First-principles data

B4AsP3 (P63mc) by LDA -> me* 0.30 m_0
K2ZrCl2I4 (C2/m) by r²SCAN+D3(BJ)-ATM (remark: doubtful) -> me* 1.21 m_0
CdHgZn5Se7 (R3m) by r2SCAN -> me* 0.10 m_0
AlSiS3 (P-31m) by r²SCAN+D4 -> me* 0.43 m_0
AgAuCuNbTe4 (P222) by r2SCAN -> me* 0.88 m_0
MgTiRhIn (F-43m) by LDA (VWN) -> me* 1.17 m_0
In2ScAlAs4 (R3m) by r²SCAN+D3(BJ)-ATM (remark: doubtful) -> me* 0.43 m_0
NaIrS2 (R3m) by r2SCAN -> me* 0.37 m_0
MgHfF6 (Fm-3m) by GLLB-SC (remark: doubtful) -> me* 2.16 m_0
CdZn3Se3Te (Cm) by PBEsol -> me* 0.07 m_0
CuNiGe3O8 (Cm) by SOGGA (remark: doubtful: the gap is so narrow that the bands may be inverted) -> me* 3.88 m_0
Y2C3N6 (C2/m) by PBEsol -> me* 0.78 m_0